First-principles data

| compound | symmetry | system | method | remark | result |
|---|---|---|---|---|---|
| Ba3Mg4Zn4 | I-42m | neutral zinc vacancy, 33-atom supercell, elemental reference states | DFT-HSE06 | doubtful: it includes the strain energy of another functional's geometry | E_form 0.33 eV |
| CsNa2H2F | Immm | (0 1 0) face, thickness t = 11.5 Å | DFT-r2SCAN | - | VBM depth below vacuum 4.08 eV |
| BaIr2B2 | I4/mmm | oxygen-on-boron substitution, 1/10 substitution | vdW-DF | - | electronic density of states near the Fermi level (within about 0.4 eV) 0.283 states/eV per atom |
| SrMg2PtIn | I4mm | (1 0 0) face, thickness t = 8.7 Å | DFT-HSE06 | - | calculated energy gap 0.00 eV |
| YLuGe2O7 | C2 | neutral germanium vacancy, simulation box of 33 atoms | DFT-PBEsol | - | avg. 1NN radial relaxation around the defect (+ outward, − inward) 0.248 Å; maximum atomic displacement in the host lattice 0.851 Å |
| NiAg2Al5 | R3m | (11-20) face, thickness t = 7.1 Å | DFT-r2SCAN | doubtful: the cells may differ in a second way, such as a distortion that only some of them made, so their differences needn't come from the stated change | electronic density of states near the Fermi level (within about 0.2 eV) 0.536 states/eV per atom |
| D019 Ni3In | - | calcium-on-indium substitution, 1/6 substitution | DFT-PBEsol | - | a-axis lattice constant 5.316 Å; c 4.160 Å; average distance from the dopant site to its 12 nearest neighbors 2.718 Å; ΔV/V (per-atom volumes) 1.821 % |
| magnesium metasilicate post-perovskite | Cmcm | iridium-on-magnesium substitution, 1/6 substitution | DFT (LDA) | - | total spin moment per cell 1 Bohr magnetons; highest spin moment of any atom 0.697 Bohr magnetons |
| LaPdMnGe2 | I-4m2 | (1 0 0) face, thickness t = 6.4 Å | SevenNet-l3i5 (machine-learned potential) | - | surface formation energy 1.01 J/m2 |
| Sc2Au3In | P-3m1 | neutral Sc vacancy (next to 8 Au and 6 In), 36-atom cell, from the pure elements | DFT-HSE06 | doubtful: it includes the strain energy of another functional's geometry | E_form 2.68 eV |
| Sr3Pd2Ge4 | C2/m | (1 1 0) face, thickness t = 7.8 Å | HISS | - | work function φ 3.40 eV |
| MnCoPtGa | F-43m | (110) surface, 4.2 Å film | DFT-HSE06 | - | calculated energy gap 0.00 eV |
| FeCoPd6 | P4/mmm | Ir substituting for Co, 1 in 4 | mBEEF | - | electronic density of states near the Fermi level (within about 0.4 eV) 0.835 states/eV per atom; spin polarization near the Fermi level -43.66 %; total spin moment per cell 28.96 Bohr magnetons; highest spin moment of any atom 3.549 Bohr magnetons |
| Zn5SSe3Te | R3m | As substituting for S, 1 in 4 | PET-OMat-S (machine-learned potential) | - | energy of substitution 1.51 eV |
| In5GaP4As2 | P-4m2 | Ge substituting for In (next to 2 As and 2 P), 1 in 10 | PET-OMat-S (machine-learned potential) | - | energy of substitution 0.74 eV |
| Sc4TiIn5 | P4/mmm | (1 1 0) face, thickness t = 6.6 Å | DFT-r2SCAN | - | surface formation energy 1.09 J/m2 |